Simulation summary

FeCuRb<sub>2</sub>Cl<sub>6</sub> (space group Fm-3m, No. 225) was studied in r2SCAN+U shifted to the HSE06 gap, where its α at 589 nm (direct transitions only) equals 44 per μm.
In<sub>2</sub>F<sub>3</sub> (space group P-1, No. 2) was studied in r2SCAN shifted to the HSE06 gap, where its α at 589 nm (direct transitions only) equals 28 per μm.
Within r2SCAN shifted to the HSE06 gap + spin-orbit coupling, PbHS (space group P2<sub>1</sub>/c, No. 14) is found to have an α at 589 nm (direct transitions only) of 6.3 per μm.
Within r2SCAN shifted to the HSE06 gap, IrNaIO<sub>6</sub> (space group P312, No. 149) is found to have an α at 589 nm (direct transitions only) of 15 per μm.
WTiAgO<sub>6</sub> (space group C2/c, No. 15) was studied in r2SCAN shifted to the HSE06 gap, where its α at 589 nm (direct transitions only) equals 57 per μm.
Within r2SCAN+rVV10 shifted to the HSE06 gap, CuClF<sub>10</sub> (space group P2<sub>1</sub>/c, No. 14) is found to have an α at 589 nm (direct transitions only) of 24 per μm.
Within r2SCAN+rVV10 shifted to the HSE06 gap, Sr2GaAsTe5 (space group Cmc21) is found to have an α at 589 nm (direct transitions only) of 31 per μm.
ordered PtSe<sub>0.5</sub>S<sub>1.5</sub> (space group C2/m, No. 12) was studied in r2SCAN+rVV10 shifted to the HSE06 gap, where its α at 589 nm (direct transitions only) equals 7.1 per μm.
Within r2SCAN+rVV10 shifted to the HSE06 gap, AgIBr (space group P-1) is found to have an α at 589 nm (direct transitions only) of 13 per μm.
Mn<sub>2</sub>O<sub>5</sub>P (space group C2/c, No. 15) was studied in r2SCAN+U shifted to the HSE06 gap, where its α at 589 nm (direct transitions only) equals 2.8 per μm.
Within r2SCAN+rVV10 shifted to the HSE06 gap, Sn<sub>2</sub>PbCs<sub>2</sub>Se<sub>4</sub> (space group C2/m, No. 12) is found to have an α at 589 nm (direct transitions only) of 19 per μm.
Within r2SCAN+U shifted to the HSE06 gap, MoSrO<sub>3</sub> (space group P-1, No. 2) is found to have an α at 589 nm (direct transitions only) of 27 per μm.
Nb<sub>2</sub>Sb<sub>2</sub>S<sub>7</sub> (space group Imm2, No. 44) was studied in r2SCAN+rVV10 shifted to the HSE06 gap, where its α at 589 nm (direct transitions only) equals 16 per μm.
Within r2SCAN shifted to the HSE06 gap + spin-orbit coupling, OsTl<sub>2</sub>Na<sub>2</sub>O<sub>6</sub> (space group C2/m, No. 12) is found to have an α at 589 nm (direct transitions only) of 29 per μm.
Within r2SCAN+U+rVV10 shifted to the HSE06 gap, VCuK<sub>2</sub>Cl<sub>6</sub> (space group C2, No. 5) is found to have an α at 589 nm (direct transitions only) of 16 per μm.
Within r2SCAN shifted to the HSE06 gap, CuCaN (space group Cmcm, No. 63) is found to have an α at 589 nm (direct transitions only) of 13 per μm.
Within r2SCAN+rVV10 shifted to the HSE06 gap, PuPtBr<sub>6</sub> (space group C2/m, No. 12) is found to have an α at 589 nm (direct transitions only) of 12 per μm.
Within r2SCAN+rVV10 shifted to the HSE06 gap, PtC<sub>8</sub>H<sub>12</sub>S<sub>4</sub> (space group P-1, No. 2) is found to have an α at 589 nm (direct transitions only) of 5.8 per μm.
V<sub>2</sub>UK<sub>3</sub>Se<sub>6</sub> (space group C2/m, No. 12) was studied in r2SCAN+rVV10 shifted to the HSE06 gap, where its α at 589 nm (direct transitions only) equals 25 per μm.
Within r2SCAN shifted to the HSE06 gap, SrLi<sub>2</sub>K<sub>2</sub>F<sub>7</sub> (space group C2/m, No. 12) is found to have an α at 589 nm (direct transitions only) of 18 per μm.
AgBrF3 (space group P1) was studied in r2SCAN+rVV10 shifted to the HSE06 gap, where its α at 589 nm (direct transitions only) equals 41 per μm.
Within r2SCAN+rVV10 shifted to the HSE06 gap, OsOBrCl (space group Imm2, No. 44) is found to have an α at 589 nm (direct transitions only) of 96 per μm and a limiting efficiency of a 0.5-micrometre-thick solar cell based on the direct absorption spectrum of 24.5 %.
WGaBaO<sub>5</sub> (space group C2/c, No. 15) was studied in r2SCAN+U shifted to the HSE06 gap, where its α at 589 nm (direct transitions only) equals 6.4 per μm.
AgZrB<sub>2</sub>O<sub>6</sub> (space group C2/c, No. 15) was studied in r2SCAN shifted to the HSE06 gap, where its α at 589 nm (direct transitions only) equals 15 per μm.